{"compound": "ferroelectric orthorhombic hafnium(IV) oxide", "system": "Sc-on-Hf substitution neighboring a N-on-O substitution, charge +3, spin 1/2, on the O site with 3 Hf at a mean 2.10 Å, about C1 symmetry, nucleus: Sc with 6 O at 1.96 to 2.27 Å and 1 N at 2.29 Å, part of the defect, 2.29 Å from the atom with the most spin", "method": "PBEsol on HSE06 geometries", "remark": "transition-metal guests' couplings missed their lab check; the electron may be partly the host's own", "isotropic ⁴⁵Sc hyperfine coupling a [MHz]": -12.5, "axial ⁴⁵Sc hyperfine coupling b (A∥ = a + 2b) [MHz]": 3.71}